[r2SCAN+rVV10] La,Nb-codoped polar orthorhombic ZrO₂ (Pca2₁) with 6.25% La and 6.25% Nb on the cation sites, (001)-oriented film at 0% biaxial strain, single Zr₂₈La₂Nb₂O₆₄ special quasirandom structure: mean bond length around Nb = 2.039 Å